At the RPBE//r2SCAN+rVV10 level, the etch step (*O)2SiF2 + HF(g) → (*O)SiF3 + *OH (HF breaking the Si-O back bond) on amorphous SiO2 surface with an OH density of 4.1 nm⁻² (four-coordinate silicon site, initial bond distances 1.58 and 1.58 Å to fluorine, 1.59 and 1.61 Å to oxygen, 1.45 nm² cell) (remark: not checked against measurements; one patch of a glass that a learned potential made; one site of one small amorphous model; the surface is metastable, as it has a lower form) shows an E_ads before reaction (negative = bound) of -0.33 eV. According to HSE06-D3(BJ)//r2SCAN+rVV10, the reaction Ge-H* + Ta(NMe2)5 → Ge-Ta(NMe2)4* + HNMe2 (ligand exchange on a hydrogen-ended surface) on Ge(100)-2×1 with both atoms of every dimer capped by a single H (surface supercell of 1.28 nm²) (remark: not checked against measurements) has an E_ads before reaction (negative = bound) of -1.02 eV and a ΔE_rxn from the separated reactants to the separated products of -0.98 eV.